Calculated properties

Calculations on tetragonal Cd5Cu (P4/mmm, tetragonal) with r2SCAN+D4+SOC yield a computed bandgap of 0.00 eV.
Calculations on In3BN2P2 (P-4m2) (+0.75% biaxial strain in the (001) plane) with HSE06 yield a computed bandgap of 0.00 eV.
Calculations on orthorhombic C2Mo3N2Zr (Pmmm, orthorhombic) with WC yield a computed bandgap of 0.00 eV.
With HSE06+D3(BJ), we obtain for rhombohedral O2Pt3S4 (R3, rhombohedral) a computed bandgap of 1.68 eV.